DFT results

NbTaO$_{5}$ (space group No. 6), +1% biaxial strain in the (010) plane by DFT-PBE → lattice parameter a 3.905 Å, b lattice parameter 3.871 Å, unit cell dimension c 6.908 Å, theoretical density 5.850 g/cm³, average nearest-neighbor distance ⟨d$_{NN}$⟩ 1.932 Å, shortest center-to-vertex distance in the Nb coordination polyhedron 1.881 Å